Calculated properties

RPA, on RPBE's structures gives La2Ru3Ge5(110) (Ibam) a RPA adsorption energy of CO of -2.26 eV.
RPA, on RPBE's structures predicts that Pt3Bi4Te2(10-10) (P31m) has a RPA adsorption energy of CO of -0.81 eV.
RPA, on RPBE's structures gives Ni3RhSi4(011) (Pm) a RPA adsorption energy of CO of -0.59 eV.
RPA, on RPBE's structures predicts that the (001) surface of B19 MoRh (Pmma) has a RPA adsorption energy of CO of -1.08 eV.
RPA, on RPBE's structures predicts that PaSc3Ru3(10-11) (R3m) has a RPA adsorption energy of CO of -1.82 eV.
RPA, on RPBE's structures gives hexagonal HfRuP(10-11) a RPA adsorption energy of CO of -2.89 eV.
RPA, on RPBE's structures predicts that Hf2InN(0001) (P63/mmc) (sites: 2) has a RPA adsorption energy of CO of -2.16 eV.
RPA, on RPBE's structures predicts that the (010) surface of Sc2AgTe (Cmcm) has a RPA adsorption energy of CO of -0.43 eV.
the study of adsorption in the RPA (on RPBE's orbitals and r2SCAN's structures) gives the (10-14) surface of TiMoC2 (R-3m) (sites: 2) a RPA adsorption energy of CO of -0.59 eV.
RPA, on RPBE's structures gives Zr3AlC(001) (Cmcm) a RPA adsorption energy of CO of -2.39 eV.
RPA, on RPBE's structures gives DyCuGe(0001) (P63mc) a RPA adsorption energy of CO of -2.74 eV.
RPA, on RPBE's structures gives Pt3Sb4Te2(10-10) (P31m) (sites: 2) a RPA adsorption energy of CO of -0.78 eV.
RPA, on RPBE's structures gives the (0001) surface of Pr3Pt8Pb (R3m) a RPA adsorption energy of CO of -1.48 eV.
RPA, on RPBE's structures predicts that the (100) surface of BaPdIn (Pbcm) has a RPA adsorption energy of CO of -0.87 eV.
RPA, on RPBE's structures gives the (021) surface of Zr6N5 (C2/m) a RPA adsorption energy of CO of -2.26 eV.
RPA, on RPBE's structures predicts that NaCl-type hafnium monocarbide(100) has a RPA adsorption energy of CO of -0.66 eV.